Computed values

r²SCAN run on Rh3AuZn4 (space group Pmmm) finished: V/N = 13.8 Å³ per atom
r²SCAN+U run on HfVO4 (space group P2/c) finished: bulk modulus B = 245 GPa